DFT results

r2SCAN+U shifted to the HSE06 gap gives orthorhombic GaFeNiO4 (Imma) a direct absorption onset at α = 1 μm⁻¹ of 3.30 eV, a calculated offset of the absorption onset above the band gap of 0.25 eV, a direct absorption onset at α = 10 μm⁻¹ of 3.56 eV, a direct contribution to the absorption coefficient at 589 nm of 0.00 per μm and an ideal PCE at 0.5 μm absorber thickness (direct transitions only) of 2.1 %.
r2SCAN+rVV10 shifted to the HSE06 gap gives In3PaBr7 (Cm) a direct absorption onset at α = 1 μm⁻¹ of 3.81 eV, a calculated offset of the absorption onset above the band gap of 0.93 eV, a direct absorption onset at α = 10 μm⁻¹ of 3.96 eV, a direct contribution to the absorption coefficient at 589 nm of 0.00 per μm and an ideal PCE at 0.5 μm absorber thickness (direct transitions only) of 1.8 %.
r2SCAN+U+rVV10 shifted to the HSE06 gap predicts that FeScO2Br2 (Pmm2) has a direct absorption onset at α = 1 μm⁻¹ of 2.85 eV, a calculated offset of the absorption onset above the band gap of 0.05 eV, a direct absorption onset at α = 10 μm⁻¹ of 3.32 eV, a direct contribution to the absorption coefficient at 589 nm of 0.00 per μm and an ideal PCE at 0.5 μm absorber thickness (direct transitions only) of 6.3 %.
r2SCAN+rVV10 shifted to the HSE06 gap gives triclinic C11H8ClN3O (P-1) a direct absorption onset at α = 1 μm⁻¹ of 3.24 eV, a calculated offset of the absorption onset above the band gap of 0.07 eV, a direct absorption onset at α = 10 μm⁻¹ of 3.47 eV, a direct contribution to the absorption coefficient at 589 nm of 0.00 per μm and an ideal PCE at 0.5 μm absorber thickness (direct transitions only) of 2.5 %.
r2SCAN shifted to the HSE06 gap gives monoclinic strontium tellurate (C2/c) a direct absorption onset at α = 1 μm⁻¹ of 3.66 eV, a calculated offset of the absorption onset above the band gap of 0.25 eV, a direct absorption onset at α = 10 μm⁻¹ of 4.89 eV, a direct contribution to the absorption coefficient at 589 nm of 0.00 per μm and an ideal PCE at 0.5 μm absorber thickness (direct transitions only) of 0.7 %.
r2SCAN shifted to the HSE06 gap+SOC gives CsTl2ZnBr5 (I4/mcm) a direct absorption onset at α = 1 μm⁻¹ of 3.76 eV, a calculated offset of the absorption onset above the band gap of 0.08 eV, a direct absorption onset at α = 10 μm⁻¹ of 4.04 eV, a direct contribution to the absorption coefficient at 589 nm of 0.00 per μm and an ideal PCE at 0.5 μm absorber thickness (direct transitions only) of 0.4 %.
r2SCAN shifted to the HSE06 gap predicts that Ca(BF4)2 (C2/c) has a direct absorption onset at α = 1 μm⁻¹ of 11.21 eV, a calculated offset of the absorption onset above the band gap of 0.56 eV, a direct absorption onset at α = 10 μm⁻¹ of 11.63 eV, a direct contribution to the absorption coefficient at 589 nm of 0.00 per μm and an ideal PCE at 0.5 μm absorber thickness (direct transitions only) of 0.0 %.
r2SCAN shifted to the HSE06 gap predicts that orthorhombic BiLaF6 (Amm2) has a direct absorption onset at α = 1 μm⁻¹ of 6.70 eV, a calculated offset of the absorption onset above the band gap of 0.13 eV, a direct absorption onset at α = 10 μm⁻¹ of 7.23 eV, a direct contribution to the absorption coefficient at 589 nm of 0.00 per μm and an ideal PCE at 0.5 μm absorber thickness (direct transitions only) of 0.0 %.